Calculated properties

r2SCAN+rVV10//rev-vdW-DF2 predicts that the reaction cyclo[CH2CH2CH2CHCH2CH2CHCH]* → cod* + H* on Ir(211) (cod: 1,5-cyclooctadiene) (remark: not checked against measurements) has a ΔrE for separately adsorbed species of -0.83 eV.
ωB97M-V//ωB97X-D3(BJ) predicts that the gas-phase ion-pair formation e⁻ + GaMeBr2 → GaMeBr⁺ + Br⁻ + e⁻ (remark: not checked against measurements) has a reaction threshold energy from thermochemistry at 0 K of 7.32 eV.
ωB97M-V/SMD//B3LYP-D4 predicts that the second transition state in the aqueous cleavage of the In-N bond of [In(OH)3-NH2]⁻ (a cluster model of InN in an alkali) by H2O2 (keeping its O-O bond) (3 further explicit waters, etchant at 1 mol/L, a path on which the metal first binds the new group; at this point: In-N breaks) has an In-N Wiberg bond order (bond to the leaving group) of 0.12, a net atomic charge of the indium centre from intrinsic atomic orbitals of 1.54 e and an intrinsic atomic orbital (IAO) charge of the departing nitrogen of -0.83 e.
HSE06-D3(BJ)//r2SCAN+rVV10 predicts that the reaction InMe3 → InMe2* + Me* (dissociative adsorption) on bare β-Si3N4(0001) (1.50 nm² supercell) has a computed E_gap (thin slab, incl. surface states, before reaction) of 3.77 eV, a highest occupied orbital energy E_HOMO of the unreacted slab (vacuum level at zero) of -6.76 eV and a slab LUMO energy relative to vacuum before the reaction step of -2.99 eV.
rev-vdW-DF2 predicts that CH3NCH2 adsorbed on Al/Rh-terminated RhAl(110) (remark: this method missed its lab check on binding energies) has a harmonic Gibbs free energy of adsorption at 10 Pa and 200 °C of 0.04 eV, a harmonic Gibbs free energy of adsorption at 10 Pa and 300 °C of 0.31 eV and a harmonic Gibbs free energy of adsorption at 10 Pa and 400 °C of 0.59 eV.
r2SCAN+rVV10//rev-vdW-DF2 gives SiCl3 adsorbed on Si-terminated CoSi2(111) (remark: the same calculation in rev-vdW-DF2 missed its lab check) a formation energy relative to HCl(g), SiH₄(g) and H₂(g) of -3.67 eV.
PBEsol ΔSCF on r2SCAN+rVV10 geometries gives a surface Hf atom (bonded to 6 O, and to N of the adsorbate; 1.8 Å below the adsorbate-free surface's top heavy atom; one of 2 alike) beside the adsorbed product of the step O-H* + Mo(NtBu)2(NMe2)2 → O-Mo(NtBu)2(NMe2)* + HNMe2 on (1̄11)-oriented monoclinic HfO₂ after surface hydroxylation (2.3 × 10¹⁴ terminal and 2.3 × 10¹⁴ bridging OH groups/cm²) (surface coverage 0.76 nm⁻²) (remark: its lab check passed, but had no case like this; the product may have lower forms; less sure for a transition metal in a compound) a Hf 4f7/2 CLS relative to the substrate component of 0.01 eV.
RPBE//r2SCAN+rVV10 gives the reaction Al* + 3 F* + SiI4(g) → Al vacancy + AlF2I(g) + SiFI3(g) at a top Al atom (originally bonded to 3 O and 3 F) on fluorinated α-phase Al₂O₃(0001) with 15.3 F per square nanometre (1.37 nm² surface cell) (remark: r2SCAN+rVV10 missed its lab check on which materials etch) a net reaction energy per atom removed of 2.24 eV.